Calculations on orthorhombic LuNiAl$_2$ (Cmcm) (relaxed using the r2SCAN functional, a the shortest axis and b the longest) with r2SCAN + SOC yield a ballistic conductance per unit area across the (111) plane of 0.507 ×10¹⁵ S/m².
With r2SCAN+rVV10//rev-vdW-DF2, we obtain for TiI3* → TiI2* + I* on C49 TiSi2(021) (Si-terminated, a < c < b setting) (remark: the same calculation in rev-vdW-DF2 missed its lab check) a barrier height from the adsorbed reactant to the transition state of 0.29 eV.